Mo3Se3S2Te (P1) (on the lattice of Hf3Se3S2Te) was studied in rVV10, where its lowest optical phonon frequency at Γ (imaginary shown as negative) equals 29.99 cm^-1.
Bi1 N1 Y2 (P4/nmm) ((110) plane strained biaxially by -2%) was studied in r²SCAN, where its lattice constant a equals 4.514 Å, its lattice parameter c equals 8.881 Å, its D_calc equals 7.358 g cm⁻³, its average nearest-neighbor distance ⟨d_NN⟩ equals 2.474 Å, its shortest Bi–neighbor distance in the first coordination shell equals 3.153 Å and its largest Bi–ligand distance in the first coordination shell equals 3.845 Å.